{"formula": "amorphous In-Ga-O with In:Ga = 3:1", "case": "In atom (neighbours O at 2.07, 2.10, 2.14, 2.22 and 2.29 Å; nearest metal Ga at 3.03 Å), quenched structure 2, no defects", "xc": "r2SCAN ΔSCF", "remark": "not checked against measurements; a learned potential made the glass", "core-level In 3d binding-energy shift (relative to its element's mean in the defect-free film) [eV]": -0.13}
{"formula": "MoO2Br2(ads) on Mo(111)", "xc": "rev-vdW-DF2", "remark": "this method missed its lab check", "adsorption energy (negative if bound) [eV]": -6.46, "formation energy (against Mo(s), HBr(g), H2O(g) and H2(g)) [eV]": -7.09}
{"formula": "brookite TiO2(100) (Pbca, free-standing slab, 3 cation layers)", "case": "pristine surface, indexed using lattice parameters 9.2, 5.4 and 5.1 Å", "xc": "r2SCAN+rVV10", "remark": "not checked against measurements", "spacing between cation layers 1 and 2 (counted from the face with the higher vacuum level) [Å]": 2.202, "spacing between cation layers 2 and 3 (counted from the face with the higher vacuum level) [Å]": 2.249}
{"formula": "Si occupying Ti sites at the (011) twin plane in C54 TiSi2", "case": "solute loading 0.88 atoms nm⁻², a the shortest axis, c the longest", "xc": "r2SCAN", "shortest Si-Si distance [Å]": 2.43, "shortest Si-Ti distance [Å]": 2.74, "Bader charge of the Si solute [e]": -0.11, "expansion normal to the boundary, relative to the clean one [Å]": 0.02}